Calculations on an O atom (bonded to 1 Ga and 2 Zn at 1.83 to 2.02 Å) in InGaZnO$_{4}$ quenched into the amorphous state at 270 K ps⁻¹ (melt-quench model no. 7, without defects) with LAK on r²SCAN geometries (remark: such values missed their lab check; a learned potential made the glass) yield a nuclear quadrupole coupling constant C_Q of ¹⁷O of 4.21 MHz.